* V_O–2F complex near the interface of a-SiO2 on a-InGaZnO4, distance from interface 1 into the amorphous SiO2: 1.6 Å: DFT (r2SCAN) (remark: one site in one model; not checked against measurements) ΔE of the passivation reaction with F2 molecules as reference, E_F = midgap of a-InGaZnO4 (ΔE < 0 exothermic) -5.98 eV, passivation reaction energy (negative if exothermic) from 2 HF, releasing H2, Fermi level at mid-gap of amorphous InGaZnO4 -0.34 eV
* N dangling bond (backed by three Ga) with added F near the interface of Al2O3 on GaN(0001), Al2O3/GaN interface 2, nitrogen-polar (000-1) orientation of the GaN, 1.3 Å into the GaN: hybrid DFT (HSE06) (remark: one site in one model; the site was built around H, so may be tight; a lower structure may be missing; the passivant doesn't stay bonded at the defect; the defect moves or rebonds away from this site; not checked against measurements) defect passivation energy with a reservoir of F2 molecules and a mid-gap Fermi level in GaN (negative for an exothermic reaction) -1.53 eV, passivation reaction energy (negative if exothermic) from HF, releasing 1/2 H2 (Fermi level at mid-gap of GaN) 1.37 eV
* an O vacancy with added 2 F near the interface of amorphous HfO2 on amorphous InGaZnO4, 0.8 Å into the amorphous InGaZnO4 from interface 1: DFT (r2SCAN) (remark: one site in one model; a nearby site is lower; a lower state of another sort isn't counted; includes a wider rearrangement of the stack; a lower structure may be missing; not checked against measurements) ΔE of the passivation reaction with F2 molecules as reference, E_F = midgap of a-InGaZnO4 (ΔE < 0 exothermic) -5.35 eV, passivation reaction energy (negative if exothermic) from 2 HF, releasing H2, Fermi level at mid-gap of amorphous InGaZnO4 0.29 eV
* an As dangling bond (backed by two Ga and one In) with added F near the interface of Al2O3 on In0.5Ga0.5As(110), 0.6 Å into the In0.5Ga0.5As from interface 1, the upper (110) face of In0.5Ga0.5As against Al2O3: HISS (remark: one site in one model; the defect moves or rebonds away from this site; the site was built around H, so may be tight; a lower structure may be missing; the passivant doesn't stay bonded at the defect; not checked against measurements) defect passivation energy with a reservoir of F2 molecules and a mid-gap Fermi level in In0.5Ga0.5As (negative for an exothermic reaction) -4.26 eV, passivation reaction energy (negative if exothermic) from HF, releasing 1/2 H2 (Fermi level at mid-gap of In0.5Ga0.5As) -1.22 eV
* V_O–2F complex near the interface of a-Al2O3 on a-InGaZnO4, distance from interface 1 into the amorphous Al2O3: 1.2 Å: hybrid DFT (HSE06) (remark: one site in one model; includes a wider rearrangement of the stack; a lower structure may be missing; not checked against measurements) ΔE of the passivation reaction with F2 molecules as reference, E_F = midgap of a-InGaZnO4 (ΔE < 0 exothermic) -4.00 eV, passivation reaction energy (negative if exothermic) from 2 HF, releasing H2, Fermi level at mid-gap of amorphous InGaZnO4 1.81 eV
* V_O–2F complex near the interface of a-HfO2 on a-In2O3, distance from interface 1 into the amorphous In2O3: 2.4 Å: DFT (r2SCAN) (remark: one site in one model; a lower structure may be missing; not checked against measurements) ΔE of the passivation reaction with F2 molecules as reference, E_F = midgap of a-In2O3 (ΔE < 0 exothermic) -5.66 eV, passivation reaction energy (negative if exothermic) from 2 HF, releasing H2, Fermi level at mid-gap of amorphous In2O3 -0.02 eV
* a Ga dangling bond (backed by three N) with added F near the interface of Al2O3 on Al0.25Ga0.75N(0001), 0.8 Å into the Al0.25Ga0.75N from interface 1, the Ga face, (0001), of Al0.25Ga0.75N against Al2O3: HISS (remark: one site in one model; the site was built around H, so may be tight; a lower structure may be missing; the passivant also bonds to other atoms; not checked against measurements) defect passivation energy with a reservoir of F2 molecules and a mid-gap Fermi level in Al0.25Ga0.75N (negative for an exothermic reaction) -3.85 eV, passivation reaction energy (negative if exothermic) from HF, releasing 1/2 H2 (Fermi level at mid-gap of Al0.25Ga0.75N) -0.81 eV
* an O vacancy with added F near the interface of amorphous HfO2 on amorphous In3GaZn2O8, 0.5 Å into the amorphous In3GaZn2O8 from interface 2: HISS (remark: one site in one model; the defect moves or rebonds away from this site; a lower structure may be missing; not checked against measurements) ΔE of the passivation reaction with F2 molecules as reference, E_F = midgap of a-In3GaZn2O8 (ΔE < 0 exothermic) -2.77 eV, defect passivation energy using HF precursor, 1/2 H2 released, mid-gap Fermi level of amorphous In3GaZn2O8 (negative = energy released) 0.27 eV
* O vacancy with added 2 F near the interface of HfO2 on Si(001), 0.3 Å into the amorphous HfO2 from interface 1, the upper (001) face of Si against HfO2: HISS (remark: one site in one model; the defect moves or rebonds away from this site; a nearby site is lower; not checked against measurements) energy change on passivation, with atoms exchanged with F2 molecules and the Fermi level at the centre of the silicon band gap (negative if energy is released) -8.68 eV, passivation reaction energy (negative if exothermic) from 2 HF, releasing H2 (Fermi level at mid-gap of Si) -2.60 eV
* Si dangling bond (backed by two O and one Si) with added F near the interface of SiO2 on Si(111), distance from interface 1 into the amorphous SiO2: 1.4 Å: hybrid DFT (HSE06) (remark: one site in one model; the site was built around H, so may be tight; a lower structure may be missing; not checked against measurements) energy change on passivation, with atoms exchanged with F2 molecules and the Fermi level at the centre of the silicon band gap (negative if energy is released) -5.75 eV, ΔE_rxn for passivation (HF in, 1/2 H2 out, E_F at Si midgap, neg. = exothermic) -2.84 eV
* V_O–2F complex near the interface of a-HfO2 on a-InGa3Zn2O8, distance from interface 1 into the amorphous HfO2: 1.0 Å: HISS (remark: one site in one model; includes a wider rearrangement of the stack; a lower structure may be missing; not checked against measurements) ΔE of the passivation reaction with F2 molecules as reference, E_F = midgap of a-InGa3Zn2O8 (ΔE < 0 exothermic) -5.40 eV, passivation reaction energy (negative if exothermic) from 2 HF, releasing H2, Fermi level at mid-gap of amorphous InGa3Zn2O8 0.68 eV
* an O vacancy with added F near the interface of amorphous Al2O3 on β-Ga2O3(-201), 1.1 Å into the amorphous Al2O3 from interface 1: HISS (remark: one site in one model; a lower structure may be missing; not checked against measurements) passivation reaction energy (negative if exothermic) exchanging atoms with F2 molecules (Fermi level at mid-gap of β-Ga2O3) -4.92 eV, passivation reaction energy (negative if exothermic) from HF, releasing 1/2 H2 (Fermi level at mid-gap of β-Ga2O3) -1.88 eV
* V_O–2F complex near the interface of a-Al2O3 on a-InGaZn4O7, distance from interface 2 into the amorphous InGaZn4O7: 0.2 Å: DFT (r2SCAN) (remark: one site in one model; a lower structure may be missing; not checked against measurements) ΔE of the passivation reaction with F2 molecules as reference, E_F = midgap of a-InGaZn4O7 (ΔE < 0 exothermic) -7.18 eV, passivation reaction energy (negative if exothermic) from 2 HF, releasing H2, Fermi level at mid-gap of amorphous InGaZn4O7 -1.54 eV
* a C dangling bond (backed by three Si) with added F near the interface of SiO2 on the polar faces of 4H-SiC (model 3), 0.9 Å into the 4H-SiC from interface 2, the C face, (000-1), of 4H-SiC against SiO2: HISS (remark: one site in one model; the site was built around H, so may be tight; a lower structure may be missing; not checked against measurements) passivation energy E_pass vs. F2 molecules at E_F = E_v + E_g/2 of 4H-SiC (exothermic if negative) -3.18 eV, passivation reaction energy (negative if exothermic) from HF, releasing 1/2 H2 (Fermi level at mid-gap of 4H-SiC) -0.14 eV
* O vacancy with added 2 F near the interface of orthorhombic Hf0.5Zr0.5O2(100) on amorphous SiO2, 0.7 Å deep in the o-phase Hf0.5Zr0.5O2, relative to interface 1: hybrid DFT (HSE06) (remark: one site in one model; not checked against measurements) passivation reaction energy (negative if exothermic) exchanging atoms with F2 molecules (Fermi level at mid-gap of orthorhombic Hf0.5Zr0.5O2) -6.14 eV, passivation reaction energy (negative if exothermic) from 2 HF, releasing H2 (Fermi level at mid-gap of orthorhombic Hf0.5Zr0.5O2) -0.33 eV
* oxygen-vacancy–fluorine complex near the interface of an amorphous HfO2 film on amorphous InGaZn4O7, distance from interface 1 into the amorphous InGaZn4O7: 1.8 Å: HISS (remark: one site in one model; a lower structure may be missing; not checked against measurements) ΔE of the passivation reaction with F2 molecules as reference, E_F = midgap of a-InGaZn4O7 (ΔE < 0 exothermic) -2.53 eV, defect passivation energy using HF precursor, 1/2 H2 released, mid-gap Fermi level of amorphous InGaZn4O7 (negative = energy released) 0.51 eV